When vacancy on a fourfold site neighboring Sc in HfO₂ for Δμ(O) = −3 eV is calculated with r²SCAN (Freysoldt), the thermal trap depth (1st electron) is 1.84 eV and the structural relaxation energy associated with the first electron is 1.09 eV.